Calculated properties

| formula | symmetry | functional | remark | result |
|---|---|---|---|---|
| takedaite (tricalcium diborate) | - | PBE0 | - | calculated VBM–CBM gap 7.4 eV |
| Zn7Fe22O40 | P1, triclinic | r²SCAN+U | - | calculated smallest direct band-gap energy Eg,dir 2.10 eV |
| Sc2W3N6 | Cm, monoclinic | DFT (r2SCAN) | - | total magnetic moment per atom 0.0 μB/atom |
| Cs2KNbSe4 | P212121, orthorhombic | HSEsol | - | total magnetic moment per atom 0.0 μB/atom |
| Zn3Be2O5 | P21, monoclinic | DFT (r2SCAN) | - | formation enthalpy -2.1 eV atom⁻¹ |
| MnFeGa2 | P4/mmm | DFT (r2SCAN) | - | volume 13 Å³ per atom |
| HfCrSn2 | Pmmm | DFT (r2SCAN) | - | total magnetic moment per atom 0.0 μB/atom |
| chalcopyrite lithium indium ditelluride | - | hybrid DFT (HSE06) | - | volume 33 Å³ per atom |
| Ba2NiAlN3 | Cmcm | DFT (r2SCAN) | - | calculated VBM–CBM gap 0.6 eV |
| Mn3Rh4Ge | R-3m, rhombohedral | DFT (r2SCAN) | - | bulk modulus B 175 GPa |
| PtTcO4 | I41md, tetragonal | DFT (r2SCAN) | - | total magnetic moment per atom 0.0 μB/atom |
| Na2NiScO4 | P-1, triclinic | DFT (r2SCAN) | the magnetic order is undecided | total magnetic moment per atom 0.0 μB/atom |